Si vacancy with added 4 H near the interface of SiO2 on the polar faces of 4H-SiC, 4H-SiC(0001) Si-face/SiO2, interface no. 1, 0.7 Å on the semiconductor side / HSE06 (remark: one site in one model; its depth differs with its charge) / M_tot (spin) for charge state +1 1 μ_B / highest Hirshfeld atomic spin density, on C, q = +1 0.54 μ_B